{"compound": "alpha-ZnP2O6", "space_group": "C2/c", "method": "r²SCAN+SOC", "valence spin splitting [meV]": 0.00, "valence spin splitting coefficient α [eV Å]": 0.00, "conduction spin splitting [meV]": 0.00, "conduction spin splitting coefficient α [eV Å]": 0.00}
{"compound": "CdH6I2N2", "space_group": "C2/m, No. 12", "method": "r²SCAN+SOC", "valence spin splitting [meV]": 0.00, "valence spin splitting coefficient α [eV Å]": 0.00, "conduction spin splitting [meV]": 0.00, "conduction spin splitting coefficient α [eV Å]": 0.00}
{"compound": "BrSeZn", "space_group": "P2/m, No. 10", "method": "r²SCAN+SOC", "valence spin splitting [meV]": 0.00, "valence spin splitting coefficient α [eV Å]": 0.00, "conduction spin splitting [meV]": 0.00, "conduction spin splitting coefficient α [eV Å]": 0.00}
{"compound": "AlGaMgO4", "space_group": "P4122, No. 91", "method": "r²SCAN+SOC", "valence spin splitting [meV]": 0.00, "conduction spin splitting [meV]": 0.00}
{"compound": "body-centered cubic Ag3O4P", "method": "r²SCAN+SOC", "valence spin splitting [meV]": 0.00, "conduction spin splitting [meV]": 0.00}
{"compound": "BiKMgS3", "space_group": "P21/m, No. 11", "method": "r²SCAN+SOC", "valence spin splitting [meV]": 0.00, "valence spin splitting coefficient α [eV Å]": 0.00, "conduction spin splitting [meV]": 0.00, "conduction spin splitting coefficient α [eV Å]": 0.00}
{"compound": "Li(H2S)(SH)", "space_group": "C2/m", "method": "r²SCAN+SOC", "valence spin splitting [meV]": 0.00, "valence spin splitting coefficient α [eV Å]": 0.00, "conduction spin splitting [meV]": 0.00, "conduction spin splitting coefficient α [eV Å]": 0.00}
{"compound": "AlBO3", "space_group": "Pnma", "method": "r²SCAN+SOC", "valence spin splitting [meV]": 0.00, "valence spin splitting coefficient α [eV Å]": 0.00, "conduction spin splitting [meV]": 0.00, "conduction spin splitting coefficient α [eV Å]": 0.00}
{"compound": "O3Pb2", "space_group": "Cmcm, No. 63", "method": "r²SCAN+SOC", "valence spin splitting [meV]": 0.00, "valence spin splitting coefficient α [eV Å]": 0.00, "conduction spin splitting [meV]": 0.00, "conduction spin splitting coefficient α [eV Å]": 0.00}
{"compound": "C11H8N2OPbS", "space_group": "P-1", "method": "r²SCAN+SOC", "valence spin splitting [meV]": 0.00, "valence spin splitting coefficient α [eV Å]": 0.00, "conduction spin splitting [meV]": 0.00, "conduction spin splitting coefficient α [eV Å]": 0.00}
{"compound": "2H-CuO2Sc", "space_group": "P63/mmc, No. 194", "method": "r²SCAN+SOC", "valence spin splitting [meV]": 0.00, "valence spin splitting coefficient α [eV Å]": 0.00, "conduction spin splitting [meV]": 0.00, "conduction spin splitting coefficient α [eV Å]": 0.00}
{"compound": "CdZrF6", "space_group": "Fm-3m", "method": "r²SCAN+SOC", "valence spin splitting [meV]": 0.00, "valence spin splitting coefficient α [eV Å]": 0.00, "conduction spin splitting [meV]": 0.00, "conduction spin splitting coefficient α [eV Å]": 0.00}
{"compound": "AgBr5Cs6", "space_group": "C2/m, No. 12", "method": "r²SCAN+SOC", "valence spin splitting [meV]": 0.00, "valence spin splitting coefficient α [eV Å]": 0.00, "conduction spin splitting [meV]": 0.00, "conduction spin splitting coefficient α [eV Å]": 0.00}
{"compound": "AlBa2InTe5", "space_group": "Cmc21, No. 36", "method": "r²SCAN+SOC", "valence spin splitting [meV]": 0.00, "valence spin splitting coefficient α [eV Å]": 0.08, "conduction spin splitting [meV]": 15}
{"compound": "C8H18S2Te", "space_group": "C2/c, No. 15", "method": "r²SCAN+SOC", "valence spin splitting [meV]": 0.00, "valence spin splitting coefficient α [eV Å]": 0.00, "conduction spin splitting [meV]": 0.00, "conduction spin splitting coefficient α [eV Å]": 0.00}
{"compound": "BaSnTe2", "space_group": "P21/c", "method": "r²SCAN+SOC", "valence spin splitting [meV]": 0.00, "valence spin splitting coefficient α [eV Å]": 0.00, "conduction spin splitting [meV]": 0.00, "conduction spin splitting coefficient α [eV Å]": 0.00}